Computed values

With r2SCAN, we obtain for Zn₄SeS₃ [R3m] a formation energy of -0.94 eV per atom. With r2SCAN, we obtain for SmMg2Ga4 [Immm] a formation energy of -0.44 eV per atom. Calculations on BiMg₂VO₆ [Cmcm] with r2SCAN yield a formation energy of -2.48 eV per atom. Calculations on huntite-type NdAl₃(BO₃)₄ with r2SCAN yield a formation energy of -3.07 eV per atom.